Computed values

Vacancy-mediated Pt diffusion in AlSc (space group Pm-3m, cubic) (occupying the Al lattice site, associated with a missing Al atom) was studied in RPBE on r2SCAN geometries (remark: not checked against measurements; the whole cell distorts, so it may depend on the cell's size; an upper bound; activation energies built on it missed their lab check), where its 3D migration barrier equals 2.49 eV and its E_saddle,max (solute hops) − E_min (solute–vacancy pair) equals 2.05 eV. Vacancy-mediated Pt diffusion in titanium monosilicide (TiSi) (space group Pnma, orthorhombic) (on the Ti site, paired with a V_Ti, axes b < c < a) was studied in RPBE on r2SCAN geometries (remark: not checked against measurements; activation energies built on it missed their lab check), where its migration energy along [010] equals 3.07 eV, its upper bound on the migration barrier for three-dimensional diffusion equals 3.48 eV and its E_saddle,max (solute hops) − E_min (solute–vacancy pair) equals 1.13 eV. Within RPBE on r2SCAN geometries, vacancy-mediated Ni diffusion in ruthenium monosilicide (RuSi) (space group Pm-3m, cubic) (occupying the Ru lattice site, associated with a missing Ru atom) (remark: not checked against measurements; an upper bound; activation energies built on it missed their lab check) is found to have a 3D migration barrier of 3.31 eV and an E_saddle,max (solute hops) − E_min (solute–vacancy pair) of 1.95 eV. Fe migration by the interstitial mechanism in Ta4N5 (space group I4/m) was studied in optB86b-vdW on r2SCAN geometries (remark: not checked against measurements; a lower path may be missing), where its 3D migration barrier equals 4.57 eV and its solution energy at the highest saddle point, relative to bulk Fe equals 6.51 eV. Cr_i migration in calcium fluoride (CaF2) (space group Fm-3m, cubic) (path: the lowest for long-range travel, charge +3) was studied in DFT-PBEsol (remark: not checked against measurements), where its migration energy equals 1.97 eV and its pressure derivative of the migration barrier, dE_m/dP equals 6.2 Å³. Within RPBE on r2SCAN geometries, Mn migration by the vacancy mechanism in PtAl2 (space group Fm-3m) (on Al's site, paired with a vacancy of Al) (remark: not checked against measurements; activation energies built on it missed their lab check) is found to have a 3D migration barrier of 0.87 eV and an E_saddle,max (solute hops) − E_min (solute–vacancy pair) of 0.63 eV. Si_i migration in cubic yttrium oxide (space group Ia-3, cubic) (path: the lowest for long-range travel, charge 0) was studied in DFT-r2SCAN (remark: not checked against measurements), where its migration energy equals 1.44 eV. Sc migration by the vacancy mechanism in NbC (space group Fm-3m) (on Nb's site, paired with a vacancy of Nb) was studied in RPBE on r2SCAN geometries (remark: not checked against measurements; the ideal crystal is unstable in this method; activation energies built on it missed their lab check), where its 3D migration barrier equals 4.92 eV and its E_saddle,max (solute hops) − E_min (solute–vacancy pair) equals 4.18 eV.